Q: What does AM05 give for the As(Se) defect in stannite Cu2CdSnSe4 (1 out of 16)?
A: The calculated energy separation between the highest filled and lowest empty states is 0.000 eV.